First-principles data

- non-crystalline InGaZnO₄, In atom (bonded to 6 O; 2.81 Å from the defect) at an O vacancy holding two H (charge +2; as one H on metal and a hydroxyl; the missing O was bonded to 1 In, 1 Ga and 1 Zn; nearest metals Ga at 1.8 Å, In at 2.4 Å, Zn at 2.5 Å, Zn at 3.0 Å and Ga at 3.6 Å): HSE06 on r²SCAN geometries (remark: such values missed their lab check, which had only other elements; a learned potential made the glass) quadrupole coupling C_Q of ¹¹⁵In -139 MHz
- alpha-quartz silicon(IV) oxide [P3₂21], As–O defect pair (As_Si–Oᵢ), charge -1, atom: As with 5 O at 1.73 to 1.80 Å, part of the defect: DFT (r2SCAN) Bader charge of As (ground state) 2.77 e